{"formula": "a-InGaZnO4 at a low density of 4.75 g/cm³", "case": "O atom (neighbours Zn at 1.94 Å (which has 3 O), Zn at 2.06 Å (3 O), In at 2.20 Å (5 O), In at 2.21 Å (5 O); 2.78 Å from the defect) at an O vacancy (charge +2; the missing O was bonded to 1 In and 3 Zn; nearest metals In at 2.0 Å, Zn at 2.0 Å, Zn at 2.3 Å, Zn at 3.1 Å and Zn at 3.2 Å)", "xc": "LAK ΔSCF on r2SCAN geometries", "remark": "not checked against measurements; a learned potential made the glass; without the cell's charged background, about 0.2 eV higher per unit of positive charge", "ΔEB(O 1s) with respect to the pristine-film O average [eV]": 0.47}